First-principles data

Task: estimate the HSE06 hybrid DFT result for the (010) beta-CdO₄U surface (3.5 Å thick film).
Answer: electron affinity 3.8 eV

Q: What does optB88-vdW give for Zr replacing Y (Zr_Y) in In₉LaY₂ (P4/mmm) (1 in every 4 substituted)?
A: The density of electronic states g(E) within roughly 0.4 eV on either side of the Fermi level is 0.438 states/eV per atom.

Q: What does HSE06 hybrid DFT give for N substituting for O (next to 2 Al and 1 V) in AlVO4 (Pnc2) (1 in 16)?
A: The substitutional energy is 4.8 eV.

Q: What does r2SCAN+D3(BJ) give for the (110) surface of Ti3AlO (Cmcm) (8.7 Å film)?
A: The density of electronic states g(E) within roughly 0.2 eV on either side of the Fermi level is 0.912 states/eV per atom.

Task: estimate the WC result for the (110) MnTa₂W surface (P4/mmm) (8.8 Å thick film).
Answer: WF 4.8 eV

Task: estimate the HSE06 hybrid DFT result for Na replacing Ta (Na_Ta) in wolframite-type GaO₄Ta (1 in every 8 substituted) (remark: doubtful: it includes the strain energy of another functional's geometry).
Answer: substitutional energy 14.2 eV

Q: What does r2SCAN+SOC give for the (112̄0) CaLaPTe surface (R3m) (10.8 Å thick film) (remark: doubtful: it includes the strain energy of another functional's geometry)?
A: The surface energy per unit area is 1.0 J m⁻².

Q: What does OFR2 give for vanadium replacing Mo (6-fold site) in T1-Mo₅Si₃ (dopant: V, 5%)?
A: The density of electronic states g(E) within roughly 0.4 eV on either side of the Fermi level is 0.650 states/eV per atom.

Task: estimate the r2SCAN meta-GGA result for CuLaPdZn (R3m).
Answer: density of electronic states g(E) within roughly 0.4 eV on either side of the Fermi level 0.573 states/eV per atom

Q: What does r2SCAN+D3(BJ)-ATM give for the (100) surface of ZrPd2Al5 (I4/mmm) (8.2 Å film)?
A: The surface energy per unit area is 1.9 J m⁻².

Task: estimate the DFT (PBEsol) result for the (0001) BeO surface (P6₃/m) (5.5 Å thick film).
Answer: ionization potential (IP) 7.5 eV

Task: estimate the r2SCAN+D3(BJ) result for O₄PtS (Cmcm).
Answer: volume 11 Å³/atom

Q: What does r2SCAN meta-GGA give for the (101) CoFe₅Ni₄ surface (P4/m) (8.9 Å thick film)?
A: The magnetic moment per atom is 2.0 μB per atom.

Task: estimate the DFT (PBEsol) result for Bi replacing Se (Bi_Se) in CdSSe₂Zn₂ (I4̄m2) (1 in every 10 substituted).
Answer: substitutional energy 2.8 eV

Q: What does HISS give for the (10-10) surface of Y4PdAg2Ga (R-3m) (5.8 Å film)?
A: The computed bandgap energy is 0.0 eV.

Q: What does DFT (PBEsol) give for a neutral Tl vacancy (site 2 of 2) in RbLaTl2I6 (R3) (30-atom cell) (remark: doubtful)?
A: The total magnetic moment per cell is 0.397 μ_B and the maximum atom-resolved spin moment is 0.070 μ_B.

Task: estimate the DFT (PBEsol) result for MnRh₃Sc₂ (P3̄m1).
Answer: density of electronic states g(E) within roughly 0.2 eV on either side of the Fermi level 0.291 states/eV per atom, spin polarization near the Fermi level 22.98 %, Hill-averaged shear modulus GH 70.53 GPa, E_VRH 185.2 GPa, single-crystal elastic constant C11 263.1 GPa and single-crystal elastic constant C12 121.3 GPa

Task: estimate the DFT (PBEsol) result for Cu₃Ni₇ (C2/m).
Answer: longitudinal wave speed cL in a polycrystal 5.913 km/s, aggregate shear-wave velocity VS 3.060 km/s and Debye temperature derived from elastic moduli 464.0 K

Task: estimate the HSEsol+SOC result for Pt8Cu3Ag (P-4m2) (remark: doubtful).
Answer: density of electronic states g(E) within roughly 0.4 eV on either side of the Fermi level 0.322 states/eV per atom

Q: What does r2SCAN+rVV10 give for CaNiSrZn (R3m)?
A: The volume is 28 Å³/atom.

Q: What does HSE06 hybrid DFT give for the (010) Au₂Ca₇Pd₂ surface (Imm2) (15.2 Å thick film)?
A: The computed bandgap energy is 0.0 eV.

Q: What does r2SCAN meta-GGA give for Cd replacing Zn (Cd_Zn) in Al₃Ca₂Ga₄Zn (P4̄m2) (1 in every 4 substituted)?
A: The density of electronic states g(E) within roughly 0.4 eV on either side of the Fermi level is 0.197 states/eV per atom.

Q: What does r2SCAN meta-GGA give for Hf substituting for Zr in ZrNbRu2 (P4/mmm) (1 in 8)?
A: The a-axis lattice constant is 3.191 angstrom, the c is 6.466 angstrom, the average distance from the dopant site to its 8 nearest neighbors is 2.788 angstrom and the relative change in mean atomic volume is -0.171 %.

Q: What does DFT (PBEsol) give for the (110) MnTi₂Zr surface (P4/mmm) (6.4 Å thick film)?
A: The density of electronic states g(E) within roughly 0.2 eV on either side of the Fermi level is 1.334 states/eV per atom.